crystal  system  functional  remark  result
amorphous HfO2 with 6.7 OH per nm²  reaction O-H* + HfCp(OMe)3 → O-Hf(OMe)3* + CpH (HfCp(OMe)3 = (cyclopentadienyl)trimethoxohafnium) at a full inhibitor layer of butanethiol (bound by BuSH + OH* → C4H9S* + H2O; 3.3 per nm²), 1.19 nm² cell  r2SCAN+rVV10  one patch of a glass that a learned potential made  reacting H···C separation at the transition state 1.39 Å; reacting Hf···O separation at the transition state 2.11 Å; reacting O···H separation at the transition state 1.27 Å; minimum reacting Hf-C separation at the transition state among 5 2.83 Å; reacting Hf-C distance at the transition state, longest of 5 3.75 Å
amorphous SiO2 with 4.1 OH per nm²  tricarbonyl(trimethylenemethane)ruthenium adsorbed on a full inhibitor layer of benzoic acid (bound by PhCOOH + OH* → C7H5O2* + H2O; 3.4 per nm²), less one molecule per cell,, 1.45 nm² cell  transition-state theory on r2SCAN+rVV10  not checked against measurements; one patch of a glass that a learned potential made; the slab has a lower form; with estimated vibrations  Ea(molecular desorption, 250 °C) in the Arrhenius rate law 0.71 eV; log10 of the attempt frequency for molecular desorption in s⁻¹ at 250 °C 17.6; base-10 logarithm of the rate constant for desorption of the intact molecule in s⁻¹ at 150 °C 9.1; base-10 logarithm of the rate constant for desorption of the intact molecule in s⁻¹ at 250 °C 10.8; base-10 logarithm of the rate constant for desorption of the intact molecule in s⁻¹ at 350 °C 11.8
bare W(110) slab  reaction Ta(NtBu)(NMe2)3 → C10H26N4Ta* + H* (by C-H scission; Ta(NtBu)(NMe2)3 = (tert-butylimido)tris(dimethylamido)tantalum) at a full inhibitor layer of butanethiol (bound by BuSH → C4H9S* + ½ H2; 6.1 per nm²), less one molecule per cell,, simulation cell cross-section 1.48 nm²  rev-vdW-DF2//r2SCAN+rVV10  not checked against measurements; from a constrained structure, not a true saddle; the reference layer relaxed to a lower form  ETS − E(separated reactants) 2.74 eV; activation barrier relative to the adsorbed state 3.37 eV; change in transition-state energy due to the inhibitor (inhibited − uninhibited, most favorable site on each) 6.12 eV
pristine TiN(100)  reaction WOCl4 → WOCl3* + Cl* at a full inhibitor layer of butanethiol (bound by BuSH → C4H9S* + ½ H2; 5.6 per nm²), less one molecule per cell,, simulation cell cross-section 1.78 nm²  optB88-vdW//r2SCAN+rVV10  not checked against measurements; other bonds change too; the inhibitors move aside, over an unknown barrier; the reference layer relaxed to a lower form; the top may be a constrained point on the way into the layer  ETS − E(separated reactants) -0.06 eV; change in transition-state energy due to the inhibitor (inhibited − uninhibited, most favorable site on each) 3.87 eV
bare Cu(111) slab  reaction Ru(tmm)(CO)3 → Ru(CO)3* + tmm* (Ru(tmm)(CO)3 = tricarbonyl(trimethylenemethane)ruthenium) at a full inhibitor layer of butyltrihydroxysilane (bound by Si(nBu)(OH)3 → SiC4H11O3* + ½ H2; 5.4 per nm²), in-plane cell area 1.48 nm², pressure of the gas 10 Pa  transition-state theory on optB88-vdW//r2SCAN+rVV10  not checked against measurements; a surface atom is drawn up, over an unknown barrier; from a constrained structure, not a true saddle; its electronic state is in doubt; the final products' energy is unknown; the reference layer relaxed to a lower form; with estimated vibrations  lg(r_net / s⁻¹) per site, competing pathways excluded, T = 150 °C -40.1; lg(r_net / s⁻¹) per site, competing pathways excluded, T = 250 °C -32.6; lg(r_net / s⁻¹) per site, competing pathways excluded, T = 350 °C -27.4
bare Ru(0001)  reaction HfCp2Me2 → C12H15Hf* + H* (by C-H scission; HfCp2Me2 = bis(cyclopentadienyl)dimethylhafnium) at a full inhibitor layer of 3-hexyne (bound by hexyne → C6H9* + ½ H2; 3.2 per nm²), less one molecule per cell,, 1.57 nm² cell, gas at 10 Pa  transition-state theory on optB88-vdW//r2SCAN+rVV10  not checked against measurements; with estimated vibrations  Arrhenius activation energy of the reaction from the adsorbed state at 250 °C 1.67 eV; decadic logarithm of the rate coefficient in s⁻¹ for reaction out of the adsorbed state at 250 °C -5.5; common logarithm of the rate coefficient for the reverse process (per second) at 250 °C 7.8; log10 of the reaction probability at 250 °C -17.4